Computed values

Compound & Space group & System & Method & Density of states within about 0.4 eV of the Fermi energy [states/eV per atom] \\
\hline
TiCo$_{2}$Pt & P4/mmm, No. 123 & - & GGA-PBEsol & 1.001 \\
Ag$_{3}$GaBi$_{3}$S$_{8}$ & R-3m, No. 166 & Ga$_\text{i}$ (q = 0), 30-atom host supercell & GGA-PBEsol & 0.110 \\